According to r²SCAN+rVV10, MgInAlSe₄ [I4̄, no. 82] has a Pugh's ductility index (B/G) of 2.05, a compressional wave velocity of 3.74 km/s, a transverse acoustic velocity of 2.03 km/s, an average speed of sound of 2.27 km/s, a Debye temperature of 225 K and a minimum phonon thermal conductivity of 0.48 W/m-K.